Simulation summary

According to LAK on r2SCAN geometries, an O atom (bonded to 1 Ga and 3 Zn; 3.10 Å from the defect) at interstitial H (charge -1; as a hydroxyl; nearest metals Zn at 2.3 Å, Zn at 2.4 Å, Ga at 3.0 Å, In at 3.0 Å and Zn at 3.0 Å) in a-InGaZnO<sub>4</sub> (low density, 5.53 g/cc) (remark: such values missed their lab check; a learned potential made the glass; metals trap two of the electrons, and in HSE06 such forms are almost never as stable as charge +1; includes a lasting rearrangement of the glass) has a ¹⁷O quadrupolar coupling constant C_Q of 2.88 MHz.
According to r2SCAN, an O atom (bonded to 1 In and 3 Zn at 1.94 to 2.20 Å) in amorphous ternary oxide containing indium and zinc in a mole ratio of 1 to 5 (pristine, quenched model 2) (remark: such values missed their lab check; a learned potential made the glass; the sign means little, as η is near 1) has a ¹⁷O quadrupolar coupling constant C_Q of 1.80 MHz and a quadrupolar asymmetry parameter η<sub>Q</sub> of 0.94.
At the HSE06 on r2SCAN geometries level, an O atom (bonded to 1 Ga and 3 Zn; 3.26 Å from the defect) at interstitial H (charge +1; as a hydroxyl; nearest metals Zn at 2.5 Å, Zn at 2.7 Å, Zn at 2.8 Å, Ga at 2.8 Å and Ga at 3.1 Å) in amorphous ternary oxide containing gallium and zinc in a mole ratio of 1 to 2 (remark: such values missed their lab check; a learned potential made the glass; includes a lasting rearrangement of the glass) shows a ¹⁷O quadrupolar coupling constant C_Q of -2.33 MHz.
At the HSE06 on r2SCAN geometries level, an O atom (bonded to 1 In and 3 Zn at 2.01 to 2.18 Å) in amorphous In-Zn oxide (In:Zn = 1:3) (defect-free, quenched sample 4) (remark: such values missed their lab check; a learned potential made the glass) shows a ¹⁷O quadrupolar coupling constant C_Q of -1.76 MHz.